{"compound": "Si–Si bond oxidation in Si(SiH3)(OH)2-SiH3 (Si cluster model) by aqueous HO2⁻", "system": "4 extra explicit H2O, [etchant] = 1 M, multistep oxidation pathway", "method": "PBE0-D3(BJ)/SMD//B3LYP-D4", "remark": "this method missed its lab check", "complexation free energy at 25 °C (reactant complex minus separated reactants) [kJ/mol]": -22.2, "ΔG of TS1 for Si-O bond formation at 25 °C with respect to the separate reactants [kJ/mol]": 19.7, "ΔG(INT) vs. separated reactants (adduct, 25 °C) [kJ/mol]": 3.4, "ΔG‡ of TS2 for Si–O formation with Si–Si cleavage, O–O cleavage and H transfer at 25 °C, measured from the separated reactants [kJ/mol]": 7.0, "relative free energy of the product complex (PC) at 25 °C, with the sum of the isolated reactants set to zero [kJ/mol]": -540.6}
{"compound": "OH⁻-induced splitting of the Mo–N bond in the oxidized molybdenum nitride surface model MoO2(OH)-NHMoO2OH under aqueous conditions", "system": "1 M etchant, +3 explicit H2O, hydrolytic cleavage", "method": "PBE0-D3(BJ)/SMD//B3LYP-D4", "remark": "this method missed its lab check; includes the metal's uptake of water; the metal may hold too few waters; forms with a further bridge, which can be much lower, were left out", "complexation free energy at 25 °C (reactant complex minus separated reactants) [kJ/mol]": -79.1, "ΔG(separated reactants → TS) at 25 °C for Mo–N rupture [kJ/mol]": -73.9, "relative free energy of the product complex (PC) at 25 °C, with the sum of the isolated reactants set to zero [kJ/mol]": -142.5}
{"compound": "the aqueous cleavage of the Y-O bond of Y(OH)F(H2O)-OY(OH)2(H2O) (a cluster model of Y2O3) by HCl", "system": "3 further explicit waters, etchant at 1 mol/L, its parts already together, a path on which the metal first binds the new group", "method": "LC-ωPBE-D3(BJ)/SMD//B3LYP-D4", "remark": "this method missed its lab check; includes the metal's uptake of water; the metal may hold too few waters; forms with a further bridge, which can be much lower, were left out", "complexation free energy at 25 °C (reactant complex minus separated reactants) [kJ/mol]": -137.7, "ΔG of TS1 for Y-Cl bond formation at 25 °C with respect to the separate reactants [kJ/mol]": -115.5, "relative free energy of the product complex (PC) at 25 °C, with the sum of the isolated reactants set to zero [kJ/mol]": -112.4}
{"compound": "HF-mediated Ge-H bond rupture of GeH3-H with H3O⁺, in water", "system": "direct mechanism with no adduct intermediate, 3 additional explicit waters, preformed etchant complex at 1 mol/L", "method": "LC-ωPBE-D3(BJ)/SMD//B3LYP-D4", "remark": "this method missed its lab check", "complexation free energy at 25 °C (reactant complex minus separated reactants) [kJ/mol]": 25.8, "activation free energy ΔG‡ for Ge–H scission with Ge–F bond formation and 3 H transfers at 25 °C (referenced to infinitely separated reactants) [kJ/mol]": 137.6, "relative free energy of the product complex (PC) at 25 °C, with the sum of the isolated reactants set to zero [kJ/mol]": 17.1}
{"compound": "aqueous cleavage of the Sn-O bond of Sn(CH3)(OH)2-OSn(OH)2CH3 (a cluster model of a tin-oxo resist) by HF with H3O⁺", "system": "with 3 extra waters treated explicitly, 1 mol L⁻¹ preassembled etchant, metal first coordinates the incoming group", "method": "r²SCAN-D4/SMD//B3LYP-D4", "remark": "this method missed its lab check; includes the metal's uptake of water; the metal may hold too few waters; forms with a further bridge, which can be much lower, were left out", "complexation free energy at 25 °C (reactant complex minus separated reactants) [kJ/mol]": -65.6, "Gibbs free energy of the intermediate (bond intact, new non-water ligand on the metal) relative to the separated reactants at 25 °C [kJ/mol]": -97.1, "Gibbs energy of the Sn–O cleavage/H-transfer transition state TS2 at 25 °C relative to the reactants at infinite separation [kJ/mol]": -65.4, "relative free energy of the product complex (PC) at 25 °C, with the sum of the isolated reactants set to zero [kJ/mol]": -84.2}
{"compound": "borosilicate glass B-O scission by HF (aqueous, cluster model B(OH)2-OSi(OH)3)", "system": "no further explicit solvent waters, etchant at 1 M, associative pathway", "method": "ωB97M-V/SMD//B3LYP-D4", "remark": "this method missed its lab check", "complexation free energy at 25 °C (reactant complex minus separated reactants) [kJ/mol]": 8.2, "ΔG(INT1, adduct) at 25 °C relative to separated reactants [kJ/mol]": 72.1, "ΔG of TS2 vs. separated reactants (H transfer, 25 °C) [kJ/mol]": 83.9, "ΔG(separated reactants → adduct Int2) at 25 °C [kJ/mol]": 4.7, "free energy of the third transition state (B-O bond breaking with hydrogen transfer) with respect to the isolated reactants at 25 °C [kJ/mol]": 101.9, "relative free energy of the product complex (PC) at 25 °C, with the sum of the isolated reactants set to zero [kJ/mol]": -5.3}
{"compound": "the aqueous cleavage of the Si-H bond of Si(CH3)3-H (a cluster model of hydrogen-rich SiC or SiCO) by HF2⁻", "system": "3 further explicit waters, etchant at 1 mol/L, direct path with no adduct", "method": "PBE0-D3(BJ)/SMD//B3LYP-D4", "remark": "this method missed its lab check", "complexation free energy at 25 °C (reactant complex minus separated reactants) [kJ/mol]": 26.3, "transition-state Gibbs energy with respect to the separated reactants at 25 °C (Si-F bond forming, Si-H bond breaking, hydrogen transfer) [kJ/mol]": 100.3, "relative free energy of the product complex (PC) at 25 °C, with the sum of the isolated reactants set to zero [kJ/mol]": -43.6}
{"compound": "the aqueous oxidation of the Al-As bond of AlCl2(H2O)-AsH2 (a cluster model of AlAs) by H2O2", "system": "3 further explicit waters, etchant at 1 mol/L, multistep oxidation", "method": "r²SCAN-D4/SMD//B3LYP-D4", "remark": "this method missed its lab check; includes the metal's uptake of water; the metal may hold too few waters", "complexation free energy at 25 °C (reactant complex minus separated reactants) [kJ/mol]": -6.5, "free energy of activation for step 1 (hydrogen transfer) relative to the separate reactants at 25 °C [kJ/mol]": 19.1, "free energy of the first intermediate with respect to the isolated reactants, bond intact and no new non-aqua group on the metal, 25 °C [kJ/mol]": -57.3, "ΔG‡(TS2) with respect to the separated reactants for Al–O bond formation at 25 °C [kJ/mol]": -21.0, "G(INT2) − G(separated reactants) at 25 °C (bond intact, new non-aqua ligand on the metal) [kJ/mol]": -45.1, "Gibbs free energy change at 25 °C from the separated reactants to the third transition state (2 H transfers) [kJ/mol]": -25.1}
{"compound": "Al–N bond cleavage in Al(OH)2(H2O)-NH2 (a cluster model of AlN) by HCl in aqueous solution", "system": "with 3 extra waters treated explicitly, 1 mol L⁻¹ preassembled etchant, metal first coordinates the incoming group", "method": "LC-ωPBE-D3(BJ)/SMD//B3LYP-D4", "remark": "this method missed its lab check; includes the metal's uptake of water; the metal may hold too few waters", "complexation free energy at 25 °C (reactant complex minus separated reactants) [kJ/mol]": -20.4, "G_rel of the Al–Cl bond-forming, H-transfer transition state TS1 (25 °C, zero at separated reactants) [kJ/mol]": 3.4, "Gibbs free energy of the intermediate (bond intact, new non-water ligand on the metal) relative to the separated reactants at 25 °C [kJ/mol]": -12.9, "G_rel(TS2) at 25 °C (Al–N bond rupture, isolated reactants = 0) [kJ/mol]": 22.6, "relative free energy of the product complex (PC) at 25 °C, with the sum of the isolated reactants set to zero [kJ/mol]": -30.7}
{"compound": "Ti–O bond cleavage in TiF3-OTi(OH)3 (a cluster model of TiO2) by HCl in aqueous solution", "system": "with 3 extra waters treated explicitly, 1 mol L⁻¹ preassembled etchant, metal first coordinates the incoming group", "method": "LC-ωPBE-D3(BJ)/SMD//B3LYP-D4", "remark": "this method missed its lab check; includes the metal's uptake of water; the metal may hold too few waters; forms with a further bridge, which can be much lower, were left out", "complexation free energy at 25 °C (reactant complex minus separated reactants) [kJ/mol]": -45.1, "ΔG of TS1 for Ti-Cl bond formation at 25 °C with respect to the separate reactants [kJ/mol]": -20.2, "free energy of intermediate 1 (bond not yet cleaved, new ligand other than water bound to the metal) at 25 °C with respect to the separated reactants [kJ/mol]": -50.7, "ΔG of TS2 vs. separated reactants (H transfer, 25 °C) [kJ/mol]": -3.9, "ΔG(TS3, Ti–O cleavage) vs. separated reactants at 25 °C [kJ/mol]": 11.5}
{"compound": "Si–H bond-breaking reaction of SiH2(OH)-H with HF in water", "system": "explicit solvation by 3 further H2O, 1 mol dm⁻³ etchant, by an associative mechanism", "method": "DLPNO-CCSD(T)/CBS//B3LYP-D4 plus ωB97M-V/SMD solvation", "remark": "this method missed its lab check", "complexation free energy at 25 °C (reactant complex minus separated reactants) [kJ/mol]": 20.3, "ΔG(INT) vs. separated reactants (adduct, 25 °C) [kJ/mol]": 66.1, "G(TS2) − G(separated reactants) for the Si–H bond-breaking and H-transfer step at 25 °C [kJ/mol]": 71.0, "relative free energy of the product complex (PC) at 25 °C, with the sum of the isolated reactants set to zero [kJ/mol]": -83.3}
{"compound": "Si–N bond-breaking reaction between HF2⁻ and a cluster mimicking silicon nitride (Si(OH)3-NHSiH3) under aqueous conditions", "system": "no further explicit solvent waters, etchant at 1 M, associative pathway", "method": "LC-ωPBE-D3(BJ)/SMD//B3LYP-D4", "remark": "this method missed its lab check; with so few waters the separated reactants lie too high, so the etchant seems too reactive", "complexation free energy at 25 °C (reactant complex minus separated reactants) [kJ/mol]": 0.6, "ΔG of TS1 for Si-F bond formation at 25 °C with respect to the separate reactants [kJ/mol]": 33.8, "ΔG(INT1, adduct) at 25 °C relative to separated reactants [kJ/mol]": 17.3, "ΔG of TS2 vs. separated reactants (H transfer, 25 °C) [kJ/mol]": 42.2, "ΔG(separated reactants → adduct Int2) at 25 °C [kJ/mol]": 10.9, "ΔG(TS3, Si–N cleavage) vs. separated reactants at 25 °C [kJ/mol]": 18.8}
{"compound": "the aqueous cleavage of the Hf-N bond of Hf(OH)3-NHHf(OH)3 (a cluster model of the oxidised surface of a nitride of Hf) by HF with H3O⁺", "system": "3 further explicit waters, etchant at 1 mol/L, its parts already together, a path on which the metal first binds the new group", "method": "r²SCAN-D4/SMD//B3LYP-D4", "remark": "this method missed its lab check; includes the metal's uptake of water; the metal may hold too few waters; forms with a further bridge, which can be much lower, were left out", "complexation free energy at 25 °C (reactant complex minus separated reactants) [kJ/mol]": -215.6, "ΔG of TS1 for Hf-F bond formation at 25 °C with respect to the separate reactants [kJ/mol]": -181.4, "Gibbs energy of the Hf–N cleavage/H-transfer transition state TS2 at 25 °C relative to the reactants at infinite separation [kJ/mol]": -195.2, "relative free energy of the product complex (PC) at 25 °C, with the sum of the isolated reactants set to zero [kJ/mol]": -328.0}
{"compound": "the aqueous cleavage of the Si-O bond of Si(OH)3-OB(OH)3⁻ (a cluster model of borosilicate glass) by HF2⁻ with NH4⁺", "system": "3 further explicit waters, etchant at 1 mol/L, its parts already together, associative path", "method": "PBE0-D3(BJ)/SMD//B3LYP-D4", "remark": "this method missed its lab check", "complexation free energy at 25 °C (reactant complex minus separated reactants) [kJ/mol]": -4.6, "ΔG of TS1 for Si-F bond formation at 25 °C with respect to the separate reactants [kJ/mol]": 44.8, "ΔG(INT1, adduct) at 25 °C relative to separated reactants [kJ/mol]": 30.0, "ΔG of TS2 vs. separated reactants (H transfer, 25 °C) [kJ/mol]": 42.2, "ΔG(separated reactants → adduct Int2) at 25 °C [kJ/mol]": 19.4, "relative free energy of the product complex (PC) at 25 °C, with the sum of the isolated reactants set to zero [kJ/mol]": -11.6}
{"compound": "H3PO4-mediated Si–O bond hydrolysis in SiF3–OSi(OH)F2 (SiO2 cluster model) in water", "system": "explicit solvation by 3 further H2O, 1 mol dm⁻³ etchant, by an associative mechanism", "method": "r²SCAN-D4/SMD//B3LYP-D4", "remark": "this method missed its lab check", "complexation free energy at 25 °C (reactant complex minus separated reactants) [kJ/mol]": -4.3, "ΔG(INT1, adduct) at 25 °C relative to separated reactants [kJ/mol]": -0.2, "ΔG of TS2 vs. separated reactants (H transfer, 25 °C) [kJ/mol]": -3.1, "ΔG(separated reactants → adduct Int2) at 25 °C [kJ/mol]": -11.3, "Gibbs energy ΔG at 25 °C of the third intermediate (an adduct) referenced to infinitely separated reactants [kJ/mol]": 25.0, "relative Gibbs energy of TS4 (Si-O bond breaking, 25 °C, separated reactants set to zero) [kJ/mol]": 32.3}
{"compound": "aqueous cleavage of the Si-H bond of SiH2(CH3)-H (a cluster model of hydrogen-rich SiC or SiCO) by F⁻", "system": "explicit solvation by 3 further H2O, 1 mol dm⁻³ etchant, by an associative mechanism", "method": "PBE0-D3(BJ)/SMD//B3LYP-D4", "remark": "this method missed its lab check", "complexation free energy at 25 °C (reactant complex minus separated reactants) [kJ/mol]": 30.2, "ΔG of TS1 for Si-F bond formation at 25 °C with respect to the separate reactants [kJ/mol]": 77.0, "ΔG(INT) vs. separated reactants (adduct, 25 °C) [kJ/mol]": 70.0, "G(TS2) − G(separated reactants) for the Si–H bond-breaking and H-transfer step at 25 °C [kJ/mol]": 101.5, "relative free energy of the product complex (PC) at 25 °C, with the sum of the isolated reactants set to zero [kJ/mol]": -3.2}
{"compound": "aqueous cleavage of the Ge-O bond of GeH(GeH3)2-OH (a cluster model of germanium) by acid hydrolysis with H3O⁺", "system": "explicit solvation by 3 further H2O, 1 mol dm⁻³ etchant, by an associative mechanism", "method": "ωB97M-V/C-PCM//B3LYP-D4", "remark": "this method missed its lab check", "complexation free energy at 25 °C (reactant complex minus separated reactants) [kJ/mol]": 24.6, "ΔG(INT) vs. separated reactants (adduct, 25 °C) [kJ/mol]": 17.5, "relative free energy of the product complex (PC) at 25 °C, with the sum of the isolated reactants set to zero [kJ/mol]": 26.1}
{"compound": "HF-assisted H2O2 oxidation of the Si–H bond in Si(SiH3)F2-H in water (Si cluster model)", "system": "stepwise oxidation mechanism, with 3 additional explicit waters, etchant as a preformed complex at 1 M", "method": "ωB97M-V/C-PCM//B3LYP-D4", "remark": "this method missed its lab check", "complexation free energy at 25 °C (reactant complex minus separated reactants) [kJ/mol]": 24.1, "ΔG(INT) vs. separated reactants (adduct, 25 °C) [kJ/mol]": 47.1, "ΔG‡ of TS2 for H transfer with O–H formation, Si–H cleavage and O–O cleavage at 25 °C, measured from the separated reactants [kJ/mol]": 92.0, "relative free energy of the product complex (PC) at 25 °C, with the sum of the isolated reactants set to zero [kJ/mol]": -444.2}
{"compound": "water-only wet etch step on an oxidized Ge nitride surface (cluster GeF3-NHGe(OH)3, Ge-N bond hydrolyzed)", "system": "in neat water with 3 additional explicit waters, associative route", "method": "LC-ωPBE-D3(BJ)/SMD//B3LYP-D4", "remark": "this method missed its lab check", "complexation free energy at 25 °C (reactant complex minus separated reactants) [kJ/mol]": 12.9, "ΔG(INT1, adduct) at 25 °C relative to separated reactants [kJ/mol]": -12.7, "ΔG(separated reactants → adduct Int2) at 25 °C [kJ/mol]": -24.4, "ΔG‡ for H transfer via TS3 measured from the separated reactants at 25 °C [kJ/mol]": -17.8, "Gibbs energy ΔG at 25 °C of the third intermediate (an adduct) referenced to infinitely separated reactants [kJ/mol]": -32.0, "G_rel (TS4, Ge-O formation, 25 °C, zero at separated reactants) [kJ/mol]": -18.8}
{"compound": "cleavage of the Si-N bond of Si(NH2)3-N(SiH3)2, a silicon nitride model cluster, by H₂O with acetic acid assistance in water", "system": "explicit solvation by 3 further H2O, 1 mol dm⁻³ etchant, by an associative mechanism", "method": "PBE0-D3(BJ)/SMD//B3LYP-D4", "remark": "this method missed its lab check", "complexation free energy at 25 °C (reactant complex minus separated reactants) [kJ/mol]": -6.5, "ΔG(INT1, adduct) at 25 °C relative to separated reactants [kJ/mol]": -2.9, "ΔG(separated reactants → adduct Int2) at 25 °C [kJ/mol]": -5.8, "ΔG‡ for H transfer via TS3 measured from the separated reactants at 25 °C [kJ/mol]": 6.1, "Gibbs energy ΔG at 25 °C of the third intermediate (an adduct) referenced to infinitely separated reactants [kJ/mol]": 2.2, "relative Gibbs energy of TS4 (Si-N bond breaking, 25 °C, separated reactants set to zero) [kJ/mol]": 7.3}
{"compound": "aqueous cleavage of the Ge-O bond of Ge(GeH3)2(OH)-OGeH3 (a cluster model of germanium's native oxide) by HF with H3O⁺", "system": "direct mechanism with no adduct intermediate, 3 additional explicit waters, preformed etchant complex at 1 mol/L", "method": "ωB97M-V/C-PCM//B3LYP-D4", "remark": "this method missed its lab check", "complexation free energy at 25 °C (reactant complex minus separated reactants) [kJ/mol]": 21.7, "G_rel of the TS (Ge–F formation + Ge–O scission + 3 H transfers, 25 °C, zero at isolated reactants) [kJ/mol]": 21.8, "relative free energy of the product complex (PC) at 25 °C, with the sum of the isolated reactants set to zero [kJ/mol]": 1.9}
{"compound": "Si–H bond oxidation in SiH(OH)2-H by aqueous HO2⁻", "system": "3 extra explicit H2O, [etchant] = 1 M, multistep oxidation pathway", "method": "r²SCAN-D4/SMD//B3LYP-D4", "remark": "this method missed its lab check", "complexation free energy at 25 °C (reactant complex minus separated reactants) [kJ/mol]": -18.4, "ΔG of TS1 for Si-O bond formation at 25 °C with respect to the separate reactants [kJ/mol]": 15.6, "ΔG(INT) vs. separated reactants (adduct, 25 °C) [kJ/mol]": -3.4, "ΔG‡ of TS2 for H transfer with O–H formation, Si–H cleavage and O–O cleavage at 25 °C, measured from the separated reactants [kJ/mol]": 4.9, "relative free energy of the product complex (PC) at 25 °C, with the sum of the isolated reactants set to zero [kJ/mol]": -454.0}
{"compound": "aqueous oxidation of the Si-H bond of SiH2(NH2)-H (a cluster model of hydrogen-rich nitride or polysilazane) by peracetic acid", "system": "3 extra explicit H2O, [etchant] = 1 M, multistep oxidation pathway", "method": "LC-ωPBE-D3(BJ)/SMD//B3LYP-D4", "remark": "this method missed its lab check", "complexation free energy at 25 °C (reactant complex minus separated reactants) [kJ/mol]": 19.5, "ΔG(INT) vs. separated reactants (adduct, 25 °C) [kJ/mol]": -22.5, "relative Gibbs energy of TS2 at 25 °C (forming H–O, breaking Si–H and O–O, separated reactants = 0) [kJ/mol]": 60.4, "relative free energy of the product complex (PC) at 25 °C, with the sum of the isolated reactants set to zero [kJ/mol]": -461.9}
{"compound": "the aqueous cleavage of the Si-O bond of SiF3-OZr(OH)3 (a cluster model of a silicate of Zr) by HF", "system": "3 further explicit waters, etchant at 1 mol/L, associative path", "method": "LC-ωPBE-D3(BJ)/SMD//B3LYP-D4", "remark": "this method missed its lab check; includes the metal's uptake of water; the metal may hold too few waters; forms with a further bridge, which can be much lower, were left out", "complexation free energy at 25 °C (reactant complex minus separated reactants) [kJ/mol]": -43.3, "ΔG of TS1 for Si-F bond formation at 25 °C with respect to the separate reactants [kJ/mol]": -28.1, "ΔG(INT1, adduct) at 25 °C relative to separated reactants [kJ/mol]": -55.5, "ΔG‡ of TS2 (2 H transfers) measured from the separated reactants at 25 °C [kJ/mol]": -14.4, "ΔG(separated reactants → adduct Int2) at 25 °C [kJ/mol]": -37.0, "ΔG(TS3, Si–O formation) vs. separated reactants at 25 °C [kJ/mol]": -23.0}
{"compound": "the aqueous cleavage of the Al-O bond of Al(OH)F(H2O)-OAl(OH)2(H2O) (a cluster model of Al2O3) by H2O2 (keeping its O-O bond)", "system": "3 further explicit waters, etchant at 1 mol/L, a path on which the metal first binds the new group", "method": "PBE0-D3(BJ)/SMD//B3LYP-D4", "remark": "this method missed its lab check; includes the metal's uptake of water; the metal may hold too few waters; forms with a further bridge, which can be much lower, were left out", "complexation free energy at 25 °C (reactant complex minus separated reactants) [kJ/mol]": -19.7}
{"compound": "hydrolytic Si–O bond scission of SiH3-OH by H3O⁺ in aqueous acid", "system": "explicit solvation by 3 further H2O, 1 mol dm⁻³ etchant, by an associative mechanism", "method": "DLPNO-CCSD(T)/CBS//B3LYP-D4 plus ωB97M-V/SMD solvation", "remark": "this method missed its lab check; probably too high, as the hydronium must stay beside the bond", "complexation free energy at 25 °C (reactant complex minus separated reactants) [kJ/mol]": 27.2, "ΔG(INT) vs. separated reactants (adduct, 25 °C) [kJ/mol]": 48.4, "relative free energy of the product complex (PC) at 25 °C, with the sum of the isolated reactants set to zero [kJ/mol]": 27.6}
{"compound": "Si–Si bond cleavage in SiH2F-SiH3 (a cluster model of silicon) via acid hydrolysis with aqueous H3O⁺", "system": "explicit solvation by 3 further H2O, 1 mol dm⁻³ etchant, by an associative mechanism", "method": "ωB97M-V/SMD//B3LYP-D4", "remark": "this method missed its lab check; probably too high, as the hydronium must stay beside the bond", "complexation free energy at 25 °C (reactant complex minus separated reactants) [kJ/mol]": 34.4, "ΔG(INT) vs. separated reactants (adduct, 25 °C) [kJ/mol]": 48.4, "TS2 free energy relative to the sum of the isolated reactants (Si-Si breaking, transfer of 2 H, T = 25 °C) [kJ/mol]": 154.5, "relative free energy of the product complex (PC) at 25 °C, with the sum of the isolated reactants set to zero [kJ/mol]": -63.6}
{"compound": "the aqueous cleavage of the Si-N bond of Si(OH)3-NHSiH3 (a cluster model of silicon nitride) by OH⁻", "system": "6 further explicit waters, etchant at 1 mol/L, associative path", "method": "ωB97M-V/SMD//B3LYP-D4", "remark": "this method missed its lab check", "complexation free energy at 25 °C (reactant complex minus separated reactants) [kJ/mol]": -21.3, "free energy of TS1 with respect to the isolated reactants at 25 °C (Si–O formation with 2 H transfers) [kJ/mol]": 42.3, "ΔG(INT1, adduct) at 25 °C relative to separated reactants [kJ/mol]": 12.6, "ΔG‡ of TS2 (2 H transfers) measured from the separated reactants at 25 °C [kJ/mol]": 38.3, "ΔG(separated reactants → adduct Int2) at 25 °C [kJ/mol]": 11.3, "relative free energy of the product complex (PC) at 25 °C, with the sum of the isolated reactants set to zero [kJ/mol]": -48.0}
{"compound": "F⁻ attack on the germanium model cluster Ge(GeH3)(OH)2-GeH3 with Ge–Ge bond rupture in aqueous solution", "system": "explicit solvation by 2 further H2O, 1 mol dm⁻³ etchant, by an associative mechanism", "method": "ωB97M-V/C-PCM//B3LYP-D4", "remark": "this method missed its lab check", "complexation free energy at 25 °C (reactant complex minus separated reactants) [kJ/mol]": 9.3, "ΔG of TS1 for Ge-F bond formation at 25 °C with respect to the separate reactants [kJ/mol]": 31.7, "ΔG(INT1, adduct) at 25 °C relative to separated reactants [kJ/mol]": 17.3, "ΔG‡ of TS2 (Ge–Ge scission, 25 °C) measured from the separated reactants [kJ/mol]": 73.0, "relative free energy of the bond-cleaved second intermediate bearing a new group on its center (25 °C, sum of isolated reactants set to zero) [kJ/mol]": 64.0, "ΔG‡ for H transfer via TS3 measured from the separated reactants at 25 °C [kJ/mol]": 89.3}
{"compound": "the aqueous cleavage of the Si-Ge bond of SiH(GeH3)(OH)-GeH3 (a cluster model of SiGe) by OH⁻ with N(CH3)4⁺", "system": "3 further explicit waters, etchant at 1 mol/L, its parts already together, associative path", "method": "r²SCAN-D4/SMD//B3LYP-D4", "remark": "this method missed its lab check", "complexation free energy at 25 °C (reactant complex minus separated reactants) [kJ/mol]": -22.2, "ΔG of TS1 for Si-O bond formation at 25 °C with respect to the separate reactants [kJ/mol]": 35.1, "ΔG(INT1, adduct) at 25 °C relative to separated reactants [kJ/mol]": 0.5, "relative free energy of the bond-cleaved second intermediate bearing a new group on its center (25 °C, sum of isolated reactants set to zero) [kJ/mol]": -30.7, "ΔG‡ for H transfer via TS3 measured from the separated reactants at 25 °C [kJ/mol]": -30.1, "relative free energy of the product complex (PC) at 25 °C, with the sum of the isolated reactants set to zero [kJ/mol]": -87.9}
{"compound": "two-HF pathway for Si–N cleavage of the silicon nitride model cluster Si(NH2)2(OH)-NH2 in water", "system": "3 additional explicit water molecules, 1 M preassociated etchant, associative pathway", "method": "r²SCAN-D4/SMD//B3LYP-D4", "remark": "this method missed its lab check", "complexation free energy at 25 °C (reactant complex minus separated reactants) [kJ/mol]": -21.1, "ΔG of TS1 for Si-F bond formation at 25 °C with respect to the separate reactants [kJ/mol]": -5.3, "ΔG(INT1, adduct) at 25 °C relative to separated reactants [kJ/mol]": -60.4, "ΔG of TS2 vs. separated reactants (H transfer, 25 °C) [kJ/mol]": -54.8, "ΔG(separated reactants → adduct Int2) at 25 °C [kJ/mol]": -103.1, "ΔG(TS3, Si–N cleavage) vs. separated reactants at 25 °C [kJ/mol]": -56.9}
{"compound": "aqueous cleavage of the Si-As bond of SiH2(OH)-AsH2 (a cluster model of arsenic-doped silicon) by F⁻ with NH4⁺", "system": "3 additional explicit water molecules, 1 M preassociated etchant, associative pathway", "method": "LC-ωPBE-D3(BJ)/SMD//B3LYP-D4", "remark": "this method missed its lab check", "complexation free energy at 25 °C (reactant complex minus separated reactants) [kJ/mol]": 21.0, "ΔG of TS1 for Si-F bond formation at 25 °C with respect to the separate reactants [kJ/mol]": 40.2, "ΔG(INT1, adduct) at 25 °C relative to separated reactants [kJ/mol]": 29.1, "G_rel(TS2) at 25 °C (Si–As bond rupture, isolated reactants = 0) [kJ/mol]": 44.7, "relative free energy of the bond-cleaved second intermediate bearing a new group on its center (25 °C, sum of isolated reactants set to zero) [kJ/mol]": 32.4, "ΔG‡ for H transfer via TS3 measured from the separated reactants at 25 °C [kJ/mol]": 34.0}